compound	case	functional	remark	result
amorphous In-Ga-Zn oxide (In:Ga:Zn = 4:1:1)	O atom (neighbours Ga at 1.85 Å (which has 4 O), In at 2.15 Å (6 O), In at 2.20 Å (5 O), In at 2.54 Å (6 O)), defect-free, quenched sample 1, 1 eV broadening, energy scale calibrated to ZnO's measured peak	r²SCAN with a full core hole	not checked against measurements; a learned potential made the glass	oxygen K-edge photoabsorption cross section at peak 1 of 2 0.88 Mb; O K-edge XAS intensity at the top of peak 2 of 2 (as a cross section) 1.00 Mb
Br–Hf pair (neutral atoms, isolated)	lowest potential curve found, separated-atom asymptote set to zero	scalar-relativistic Hartree-Fock	not checked against measurements; lacks spin-orbit coupling, which matters here	energy relative to the separated atoms at R = 1.8 Å 5.309 eV; energy relative to the separated atoms at R = 2 Å -0.114 eV; energy relative to the separated atoms at R = 2.2 Å -2.507 eV